Task: estimate the transition-state theory on rev-vdW-DF2//r2SCAN+rVV10 result for the reaction C6H4N3* + H2O → benzotriazole + OH* at a full inhibitor layer of benzotriazole (bound by benzotriazole + OH* → C6H4N3* + H2O; 2.1 per nm²) on amorphous SiO2 with 4.1 OH/nm² (A = 1.45 nm², P = 10 Pa) (remark: r2SCAN+rVV10 missed its lab check on layers' densities and losses; a higher saddle may lie on the way; one patch of a glass that a learned potential made; the slab has a lower form).
Answer: log10 of the net rate per site in s⁻¹, ignoring competing reactions (150 °C) 0.4, log10 of the net rate per site in s⁻¹, ignoring competing reactions (250 °C) 0.4, log10 of the net rate per site in s⁻¹, ignoring competing reactions (350 °C) 0.4 and log10 of the net rate per site in s⁻¹, ignoring competing reactions (450 °C) 0.5

Q: What does transition-state theory on optB88-vdW//r2SCAN+rVV10 give for the reaction [C5H7O2]* + AlMe2(OiPr) → Me* + [C5H7O2]AlMe(OiPr)* (AlMe2(OiPr) = isopropoxodimethylaluminium) at a full inhibitor layer of acetylacetone (enol) (bound by Hacac → C5H7O2* + ½ H2; 2.7 per nm²) on bare tungsten(110) (A = 1.48 nm², P = 10 Pa) (remark: not checked against measurements; from a constrained structure, not a true saddle; the product can fall back, so it assumes a further step that takes 1 s; with estimated vibrations)?
A: The log10 of the net rate per site in s⁻¹, ignoring competing reactions (150 °C) is -10.5, the log10 of the net rate per site in s⁻¹, ignoring competing reactions (250 °C) is -11.5 and the log10 of the net rate per site in s⁻¹, ignoring competing reactions (350 °C) is -12.2.

Task: estimate the transition-state theory on rev-vdW-DF2//r2SCAN+rVV10 result for the reaction [C4H9S]* + Ru(dmpd)2 → dmpd* + [C4H9S]Ru(dmpd) (Ru(dmpd)2 = bis(2,4-dimethylpentadienyl)ruthenium) at a full inhibitor layer of butanethiol (bound by BuSH → C4H9S* + ½ H2; 5.7 per nm²) on bare Ru(0001) (1.57 nm² cell, gas at 10 Pa) (remark: not checked against measurements; a surface atom is drawn up, over an unknown barrier; an inhibitor lifts off the surface, over an unknown barrier; from a constrained structure, not a true saddle; the final products' energy is unknown; with estimated vibrations).
Answer: log10 of the net rate per site in s⁻¹, ignoring competing reactions (150 °C) -88.0, log10 of the net rate per site in s⁻¹, ignoring competing reactions (250 °C) -71.7 and log10 of the net rate per site in s⁻¹, ignoring competing reactions (350 °C) -60.6

Task: estimate the transition-state theory on r2SCAN+rVV10 result for the reaction Mo(CO)6 → Mo(CO)5* + CO* at a full inhibitor layer of HCOOH (bound by HCOOH → CHO2* + ½ H2; 7.2 per nm²), less one molecule per cell, on bare Mo(110) (1.54 nm² cell, gas at 10 Pa) (remark: not checked against measurements; from a constrained structure, not a true saddle; the inhibitors move aside, over an unknown barrier; the top may be a constrained point on the way into the layer; with estimated vibrations).
Answer: log10 of the net rate per site in s⁻¹, ignoring competing reactions (150 °C) -11.8, log10 of the net rate per site in s⁻¹, ignoring competing reactions (250 °C) -10.0 and log10 of the net rate per site in s⁻¹, ignoring competing reactions (350 °C) -8.7

Q: What does transition-state theory on HSE06-D3(BJ)//r2SCAN+rVV10 give for the reaction O-H* + WCl5 → O-WCl4* + HCl on Cu2O(100) with a bridging OH density of 5.6 nm⁻², as a model of the native oxide on Cu (A = 1.43 nm², P = 10 Pa) (remark: r2SCAN+rVV10 missed its lab check on sticking probabilities; a lower, reacted state exists; an electron probably moves on adsorption; includes a rearrangement of the surface; its electronic state is in doubt; with estimated vibrations)?
A: The log10 of the net rate per site in s⁻¹, ignoring competing reactions (150 °C) is 4.1, the log10 of the net rate per site in s⁻¹, ignoring competing reactions (250 °C) is 4.1, the log10 of the net rate per site in s⁻¹, ignoring competing reactions (350 °C) is 4.0 and the log10 of the net rate per site in s⁻¹, ignoring competing reactions (450 °C) is 4.0.

Task: estimate the transition-state theory on rev-vdW-DF2//r2SCAN+rVV10 result for the reaction Et2S → C2H5S* + C2H5* (Et2S = diethyl sulfide) on bare copper(111) (A = 0.88 nm², P = 10 Pa) (remark: this method missed its lab check on sticking probabilities; a structure isn't fully relaxed; the product can fall back, so it assumes a further step that takes 1 s; with estimated vibrations).
Answer: log10 of the net rate per site in s⁻¹, ignoring competing reactions (150 °C) -4.9, log10 of the net rate per site in s⁻¹, ignoring competing reactions (250 °C) -5.8, log10 of the net rate per site in s⁻¹, ignoring competing reactions (350 °C) -6.9 and log10 of the net rate per site in s⁻¹, ignoring competing reactions (450 °C) -7.7

Task: estimate the transition-state theory on r2SCAN+rVV10 result for the reaction O-H* + SiMe3(NEt2) → O-SiMe3* + HNEt2 (SiMe3(NEt2) = (diethylamino)trimethylsilane) on amorphous HfO2 with 6.7 OH/nm² (A = 1.19 nm², P = 10 Pa) (remark: this method missed its lab check on sticking probabilities; one patch of a glass that a learned potential made; the saddle covers only part of the step).
Answer: log10 of the net rate per site in s⁻¹, ignoring competing reactions (150 °C) -2.3, log10 of the net rate per site in s⁻¹, ignoring competing reactions (250 °C) -2.6, log10 of the net rate per site in s⁻¹, ignoring competing reactions (350 °C) -2.9 and log10 of the net rate per site in s⁻¹, ignoring competing reactions (450 °C) -3.0

Q: What does transition-state theory on r2SCAN+rVV10 give for the reaction RuCp2 → Ru(C5H5)* + C5H5* (RuCp2 = bis(cyclopentadienyl)ruthenium) on amorphous TiO2 with 4.1 OH per nm² (1.46 nm² cell, gas at 10 Pa) (remark: this method missed its lab check on sticking probabilities; a higher saddle may lie on the way; one patch of a glass that a learned potential made; the product can fall back, so it assumes a further step that takes 1 s; the product is barely a minimum; the saddle covers only part of the step; with estimated vibrations)?
A: The log10 of the net rate per site in s⁻¹, ignoring competing reactions (150 °C) is -28.9, the log10 of the net rate per site in s⁻¹, ignoring competing reactions (250 °C) is -26.0, the log10 of the net rate per site in s⁻¹, ignoring competing reactions (350 °C) is -24.0 and the log10 of the net rate per site in s⁻¹, ignoring competing reactions (450 °C) is -22.6.